crystal, space group, system, method, remark, result
amorphous In-Ga oxide (In:Ga = 1:5), -, "O atom (bonded to 3 Ga; 3.16 Å from the defect) at an O vacancy holding one H (charge -1; as H on metal; the missing O was bonded to 3 Ga; nearest metals Ga at 1.6 Å, In at 1.8 Å, Ga at 2.1 Å, Ga at 3.1 Å and Ga at 3.4 Å)", LAK on r2SCAN geometries, "such values missed their lab check; a learned potential made the glass; metals trap two of the electrons, and in HSE06 such forms are almost never as stable as charge +1", quadrupole coupling C_Q of ¹⁷O 4.82 MHz
aqueous [Zn(NO₃)(OH)(H₂O)₃] complex, -, "square pyramidal, singlet, ligand bound by 1 O; ligand, in any protonation state: nitrate", B3LYP-D4/C-PCM with 12 explicit outer waters, -, mean bond length from Zn to the ligand's O 2.156 Å; mean bond length from Zn to hydroxide 1.958 Å; mean bond length from Zn to water 2.110 Å; number of hydrogen bonds donated to the outer waters 7; number of hydrogen bonds accepted from the outer waters 5
"OH/H-terminated Si(100)-(2×1), one OH and one H per dimer, with the OH groups all on one side of the row", -, "etch step (*Si)2(*SiH)Si(OH) + H2O(g) → (*Si)2Si(OH)2 + *SiH2 (H2O breaking the Si-Si dimer bond), surface unit cell of 1.18 nm²", ωB97M-V//r2SCAN+rVV10, not checked against measurements, adsorption energy before reaction (negative if bound) -0.61 eV; reaction energy (from the separated reactants to the product) -1.09 eV
hydroxylated α-Al₂O₃(0001) slab with 15.3 bridging OH per nm² of surface, -, "ordered monolayer of the aminosilane C8H21NSi (O-H* + R-SiMe2(NMe2) → O-SiMe2R* + HNMe2, R = butyl), packing density 2.56 molecules/nm², 2 per supercell", BEEF-vdW on rev-vdW-DF2 geometries, this kind of calculation missed its lab check; such changes were mostly too negative, "change in work function on coating (the step in the vacuum level, with no band bending) 0.36 eV"
germanium (space group Fd-3m) substitutionally doped with phosphorus to 3.4×10²⁰ atoms/cm³ (0.781 atomic percent), -, "periodic neutral impurities, r2SCAN lattice of the undoped host, spin-orbit coupling neglected, conduction band minimum taken at the L point", LAK on r2SCAN geometries, not checked against measurements, number of free electrons per dopant 1
amorphous In-Ga-Zn-O (In:Ga:Zn = 3:1:1), -, "In atom (neighbours O at 2.11, 2.13, 2.14, 2.17 and 2.30 Å; nearest metal In at 3.19 Å; 4.36 Å from the defect) at an O vacancy (charge +1; the missing O was bonded to 2 In and 1 Ga; nearest metals In at 1.7 Å, Ga at 2.0 Å, In at 2.3 Å, In at 3.0 Å and In at 3.4 Å)", DFT-r2SCAN, not checked against measurements; a learned potential made the glass; it may ionize in a larger cell; this method's Ga and In couplings were 30 to 70% too small in two measured radicals; the isotropic part lacks core polarization; this form is never the stable one in HSE06, isotropic ¹¹⁵In hyperfine coupling 111 MHz; principal ¹¹⁵In hyperfine value (smallest in size) 109 MHz; principal ¹¹⁵In hyperfine value (middle in size) 109 MHz; principal ¹¹⁵In hyperfine value (largest in size) 116 MHz
layered hexagonal (held flat) AlN with La on 8.33% of the cation sites, -, "clamped to the wurtzite phase's (0001) plane at -1% biaxial strain, one quasi-random Al44La4N48 cell", DFT-r2SCAN, not checked against measurements, energy relative to the wurtzite film 498.0 meV per formula unit
unmodified HfO₂(1̄11) in the monoclinic phase, -, "ordered monolayer of the thiol C4H10S (R-SH → RS* + H*, R = butyl, H* on a surface anion)", optB88-vdW on rev-vdW-DF2 geometries, "this kind of calculation missed its lab check; at one density or more, protons moved, so the layer isn't quite the equation's product", packing density with the lowest energy per molecule (out of 2.29 and 4.58) 2.29 molecules/nm²
O₂* → 2 O* on EtCp/Ru(0001) at 1.9 EtCp nm⁻², -, 1.59 nm² surface supercell, RPBE//rev-vdW-DF2, "an adsorbed state may be short-lived; no saddle, as the path falls straight to the products", energy of the proposed path's top above the adsorbed reactant 0.34 eV
amorphous InGaZnO4, -, "O atom (bonded to 2 Ga and 1 Zn; 3.69 Å from the defect) at interstitial H (charge -1; as a hydroxyl; nearest metals Ga at 2.6 Å, Zn at 2.6 Å, Zn at 2.7 Å, In at 3.0 Å and Ga at 3.2 Å)", DFT-r2SCAN, "such values missed their lab check; a learned potential made the glass; it may ionize in a larger cell; metals trap two of the electrons, and in HSE06 such forms are almost never as stable as charge +1; includes a lasting rearrangement of the glass", quadrupole coupling C_Q of ¹⁷O 4.94 MHz; field-gradient asymmetry η 0.63
thermal Rh ALD on Rh(111) (Rh(hfac)(CO)₂/purge/O₂/purge), -, "doses: 10 Pa for 2 s then 100 Pa for 10 s, with 5 s purges, hfac: hexafluoroacetylacetonate", a mean-field microkinetic model on r2SCAN+rVV10//rev-vdW-DF2 (worse than guessing on published processes), "this model missed its lab check; the model has no sink for the precursor's carbon, so any that stays limits growth; the slab's lower magnetic state isn't used; no growth of Rh, with solid C favoured; that may be false, as this functional puts deposition too far uphill; not yet steady", net Rh growth per cycle (200 °C) 0.012 atoms/nm²
"amorphous SiO2 of ordinary density, built by bond switching", -, "one NH3 molecule, at one cell's bottleneck, in a ring of 7 Si and 7 O atoms, centred 2.23 Å from the nearest atom of the undisturbed glass, closest contact H to O 1.87 Å", rev-vdW-DF2 on r2SCAN+rVV10 geometries, not checked against measurements; the glass is a bond-switching model; a lower path may be missing, "barrier to permeation (highest point of the easiest path through the glass, relative to the free gas) 0.52 eV; barrier to diffusion (highest point of the easiest path through the glass, relative to the lowest site) 1.12 eV"
O-vacancy defect near the interface between HfSiO₄ and Si(001), -, "0.4 Å into the amorphous HfSiO4 from interface 1, the upper (001) face of Si against HfSiO4, total charge +1, reaction: H in the O vacancy → the vacancy + H on a nearby anion", HISS + transition-state theory with a kT/h prefactor, one path at one site in one model; the products have a lower arrangement; not checked against measurements, log10 of the zero-point-corrected reverse rate per second (at 125 °C) 8.9; log10 of the zero-point-corrected reverse rate per second (at 400 °C) 10.7
AlSb, F-43m, Cl on Sb's site, r2SCAN+rVV10 with HSE06 band edges, such peaks were too low in GaN, emission peak if radiative (hole capture at charge +1) 0.65 eV
beta-trisilicon tetranitride, -, "As_N defect, charge +1, spin 1/2, on the N site with 3 Si at a mean 1.73 Å, about C3h symmetry, nucleus: N with 3 Si at 1.73 Å, 5.77 Å from the atom with the most spin, mean of 2 alike", r2SCAN on HSE06 geometries, this charge is never the stable one, quadrupole coupling eQVzz/h of ¹⁴N -2.20 MHz; net spin on the atom (in its Voronoi cell) 0.007 electrons
gas-phase reaction Ni(CO)3(PH3) → Ni(CO)3 + PH3, -, -, a collision-limit estimate on CCSD(T)//PBE0-D3(BJ), not checked against measurements; the program warned about an electronic state, log10 of an upper bound on the high-pressure rate constant in s⁻¹ (200 °C) 5.8; log10 of an upper bound on the high-pressure rate constant in s⁻¹ (300 °C) 7.9; log10 of an upper bound on the high-pressure rate constant in s⁻¹ (400 °C) 9.3
interstitial O in amorphous In-Ga oxide (In:Ga = 2:1), -, "at a site where it rests at charge 0 as a peroxide ion, with O bonded to In at 2.26 Å, In at 2.35 Å, and O bonded to Ga at 1.93 Å, In at 2.21 Å, In at 2.40 Å, Fermi level at the conduction band minimum, against ½O2", HISS, "a learned potential made the glass; not checked against measurements, and a related check on crystals missed; one site in one model; includes a lasting rearrangement of the glass", formation energy (charge -2) -2.30 eV
amorphous In-Ga-Zn oxide (In:Ga:Zn = 2:1:1), -, "O atom (bonded to 2 In and 1 Zn; 3.05 Å from the defect) at interstitial H (charge +1; as a hydroxyl; nearest metals Zn at 2.6 Å, In at 2.6 Å, In at 2.6 Å, Zn at 3.0 Å and Ga at 3.0 Å)", LAK on r2SCAN geometries, such values missed their lab check; a learned potential made the glass, quadrupole coupling C_Q of ¹⁷O 5.09 MHz
SiO₂ cluster model Si(OH)₂F-OSiH₃ at the first transition state of its H₂SO₄-facilitated Si–O hydrolysis in water, -, "3 further explicit waters, etchant at 1 mol/L, its parts already together, associative path; at this point: Si-O forms", ωB97M-V/SMD//B3LYP-D4, -, Si-O Wiberg bond order (bond to the leaving group) 0.73; intrinsic atomic orbital charge on the central Si 1.97 e; intrinsic atomic orbital charge on the leaving O -1.02 e; Si-O Wiberg bond order (forming bond) 0.19
"F⁻ coordination to the [HfF₃(H₂O)₅]⁺ cation in water, giving neutral [HfF₄(H₂O)₂] with loss of 3 H₂O", -, -, PBE0-D3(BJ)/SMD//B3LYP-D4 with no outer waters, the same calculation in ωB97M-V/SMD missed its lab check; the method's mean absolute error on like measurements is 8.8 log units; a structure keeps a stray imaginary mode, log10 of the binding constant at 25 °C 26.5
"a 3-atom Ir cluster on a free monolayer of MoS2, with one top S in 16 missing", -, "lowest form found, unreacted with the surface", rev-vdW-DF2, the same calculation in r2SCAN+rVV10 missed its lab check; each separated part has a vacancy of its own, binding energy per atom against isolated adatoms (positive if bound) -0.09 eV; energy to detach one atom as an isolated adatom 0.37 eV
a-In-Ga-O (cation ratio In:Ga = 1:1), -, "In atom (neighbours O at 2.11, 2.19, 2.22, 2.26, 2.28 and 2.44 Å; nearest metal Ga at 3.13 Å), quenched sample no. 4, free of defects", DFT-r2SCAN, not checked against measurements; a learned potential made the glass, initial-state In 1s binding-energy shift (relative to its element's mean in the defect-free film) 0.56 eV
B–O bond cleavage in B(OH)F-OSi(OH)₃ (a borosilicate glass cluster model) by H₃PO₄ in aqueous solution, -, "explicit solvation by 3 further H2O, 1 mol dm⁻³ etchant, by an associative mechanism", LC-ωPBE-D3(BJ)/SMD//B3LYP-D4, this method missed its lab check; the change with temperature is unreliable, "log10 of the Eyring rate per bond in s⁻¹ (80 °C, 1 mol/L of etchant) 4.3; log10 of the Eyring rate per bond in s⁻¹ (160 °C, 1 mol/L of etchant) 3.7"
AlHF₂* on Al/Rh-terminated RhAl(110), -, -, detailed balance with unit sticking on r2SCAN+rVV10//rev-vdW-DF2, the same calculation in rev-vdW-DF2 missed its lab check on binding energies, log10 of the desorption rate constant in s⁻¹ (200 °C) -14.7; log10 of the desorption rate constant in s⁻¹ (300 °C) -9.2; log10 of the desorption rate constant in s⁻¹ (400 °C) -5.4